Calculated properties

Task: estimate the r²SCAN+rVV10 shifted to the HSE06 gap result for barium silver neptunium bromide (BaAg2NpBr8) (No. 2).
Answer: long-wavelength refractive index 1.98, optical permittivity ε_opt 3.93, refractive index n (λ = 589 nm) 2.12, birefringence Δn at long wavelengths 0.096, birefringence at a wavelength of 589 nm 0.236 and threshold energy for direct absorption of 1 per micrometer 2.00 eV

Q: What does r²SCAN+rVV10 give for Tl2RuCl4F2 (No. 12)?
A: The ΔE to next VB (same spin) is 0.47 eV.

Q: What does r2SCAN give for CaRuBO5 (No. 15)?
A: The E_form is -2.1 eV atom⁻¹.

Task: estimate the r2SCAN result for CaPtGaSn (C2/m).
Answer: shortest Pt–Ga distance 2.60 Å, shortest Pt–Sn distance 2.77 Å and shortest Ca–Pt distance 3.00 Å

Task: estimate the r2SCAN result for Nb6WMn intermetallic (No. 139).
Answer: Drude plasma frequency 5.01 eV, root-mean-square Fermi velocity 4.09 ×10⁵ m/s, ρλ 8.64 ×10⁻¹⁶ Ω m², smallest principal plasma frequency 3.98 eV, plasma frequency along the direction where it is highest 5.45 eV and ρλ along the most favorable axis 7.33 ×10⁻¹⁶ Ω m²

Task: estimate the r²SCAN + SOC result for potassium thallium lead chloride (KTlPb2Cl6) (No. 146).
Answer: r2SCAN band gap with spin-orbit coupling 2.59 eV

Experimentally, Y2InSbO7 (pyrochlore, Fd-3m) has an optical gap of 2.62 eV.
Task: estimate the HSE06 result for Y2InSbO7 (No. 74).
Answer: calculated smallest direct gap 4.03 eV, calculated energy gap including spin-orbit interaction 4.03 eV and calculated minimum vertical band gap in the presence of SOC 4.03 eV

Q: What does r2SCAN give for Hf2FeCoRh2Al2 (No. 115)?
A: The average atomic basin volume of hafnium from Bader analysis is 12.3 Å³, the average atomic basin volume of iron from Bader analysis is 15.7 Å³, the average atomic basin volume of cobalt from Bader analysis is 15.6 Å³, the average atomic basin volume of rhodium from Bader analysis is 22.4 Å³ and the average atomic basin volume of aluminum from Bader analysis is 7.6 Å³.

Q: What does r2SCAN give for Ag5Au2Zn intermetallic (No. 55)?
A: The ρ × λ (worst axis) is 11.6 ×10⁻¹⁶ Ω m².

Q: What does r2SCAN give for La2YAu (P4mm)?
A: The La 5d PDOS at E_F (states/eV/La atom) is 0.93, the La 4f PDOS at E_F (states/eV/La atom) is 0.10, the Y 4d PDOS at E_F (states/eV/Y atom) is 0.72 and the Au 5d PDOS at E_F (states/eV/Au atom) is 0.078.

Task: estimate the r2SCAN result for LaPd6Si4 (P-6m2).
Answer: 3p-projected electron count per Si site in the occupied bands 2.8 and occupied Si 3p band centre relative to E_F -4.22 eV

Q: What does r²SCAN+U give for lithium nickel cobalt oxide (Li5Ni5Co2O12) (No. 5)?
A: The volume per atom is 8 Å^3/atom.

Q: What does r2SCAN give for SrLa2YFe (P4/mmm)?
A: The total magnetic moment per atom is 0.0 Bohr magnetons per atom.

Q: What does r2SCAN give for Zr2Pt3 (Cmcm)?
A: The Drude plasma frequency is 3.49 eV, the root-mean-square Fermi velocity is 4.07 ×10⁵ m/s, the ρλ is 18.0 ×10⁻¹⁶ Ω m², the smallest principal plasma frequency is 3.33 eV, the plasma frequency along the direction where it is highest is 3.67 eV and the ρλ along the most favorable axis is 16.3 ×10⁻¹⁶ Ω m².

Task: estimate the r2SCAN result for palladium selenide (Pd5Se8) (No. 216).
Answer: average Bader charge of Pd 0.28 e and average Bader charge of Se -0.17 e

Task: estimate the r2SCAN result for Ca4RhIn (C2/c).
Answer: average Bader charge of Ca 1.21 e, average Bader charge of Rh -2.14 e and average Bader charge of In -2.69 e